ZrAl7 (Fm-3m) by r2SCAN meta-GGA => reflectivity at 450 nm 64 %, reflectivity at 550 nm 69 %, reflectivity at 633 nm 79 %, reflectivity at 650 nm 79 %
SrAl2SiO3N2 (P212121) by HSE06 hybrid DFT => calculated smallest direct band-gap energy Eg,dir 5.29 eV, calculated band gap with SOC 5.29 eV
Ag2Au2In (C2/c) by r2SCAN meta-GGA => Drude plasma energy ħΩ_p 6.99 eV, RMS Fermi velocity 10.8 ×10⁵ m/s, ρ0 × λ 11.7 ×10⁻¹⁶ Ω m², ħω_p,min 6.47 eV, Drude plasma energy (maximum over directions) 7.58 eV, product of bulk resistivity and mean free path (ρ0λ) along the optimal axis 10.5 ×10⁻¹⁶ Ω m²
BaNi2S3 (P41212) by r2SCAN meta-GGA => Ni–S nearest-neighbor distance 2.19 angstrom, Ba–S nearest-neighbor distance 3.15 angstrom